Calculated properties

The (100) surface of HfZrSiGe (space group Pmn21) (3.8 Å film) was studied in PBEsol, where its mean distance to the closest neighbouring atom equals 2.606 angstrom, its slab thickness d between the centres of the outermost atoms equals 2.357 angstrom and its min. internuclear distance equals 2.507 angstrom. CoNiCu (space group I4mm) was studied in PBEsol, where its cell volume per atom equals 10.7 Å³ per atom. The (010) surface of CoFe (space group Cmmm) (15.9 Å film) was studied in PBEsol, where its net spin moment equals 2.21 Bohr magnetons per atom. Within PBE, a C atom occupying a N lattice site (next to 6 Hf) in cubic Hf3 In1 N4 (space group #221) (1 out of 16) is found to have a unit-cell parameter a of 4.614 angstrom, a mean distance between the dopant and its 6 nearest neighbours of 2.272 angstrom and a relative variation of the volume per atom of 0.472 %.